Calculations on Hf₃Ni₂Ge₃ in Cmcm, #63 with PBE yield a lattice constant a of 3.923 Å, a lattice constant b of 9.942 Å and a lattice constant c of 13.25 Å.
Calculations on Zn2Sn3O8 in C2/m with PBEsol yield a volume of 12.4 Å³ per atom.
Calculations on WTiO4 in Cmmm (+2.25% shear strain between [100] and [010]) with PBEsol yield a density of states within about 0.2 eV of the Fermi level of 0.583 states/eV per atom, an energy relative to the unstrained cell of 0.769 meV/atom and a shear stress of 1.018 GPa.
Calculations on WC-type WN with PBEsol yield a density of 16.26 g/cm³, a mean distance to the nearest neighbour of 2.185 Å, a lattice constant a of 2.847 Å, a lattice constant c of 2.878 Å and a mean distance from the W site to its 6 nearest neighbours of 2.185 Å. When it is measured, the density is 15940 kg/m³ (hexagonal) and a = 2.893, c = 2.826 Å (delta, hexagonal).
With MACE-MPA-0 (machine-learned potential), we obtain for GaTaCGe in P3m1, #156 a shear modulus (Hill average) of 21.13 GPa, a Young's modulus (Hill average) of 58.57 GPa, an elastic constant C11 of 116.2 GPa, an elastic constant C12 of 83.54 GPa, an elastic constant C13 of 61.37 GPa and an elastic constant C33 of 126.4 GPa.
With PBE+D3(BJ), we obtain for HfSSe in P3m1 (+3% biaxial strain in the (0001) plane, other dimensions held) a calculated band gap of 0.64 eV.
Calculations on Ta₂SiN in P4/mmm, #123 with PBE yield a density of 11.96 g/cm³, a mean distance to the nearest neighbour of 2.399 Å, a lattice constant a of 3.393 Å, a lattice constant c of 4.875 Å and a mean distance from the Ta site to its 6 nearest neighbours of 2.412 Å.
With HSE06@PBE, we obtain for rutile SnO₂ in P4₂/mnm, #136 a calculated smallest direct gap of 2.724 eV. In the lab, it shows a band gap of 3.6 eV (tetragonal).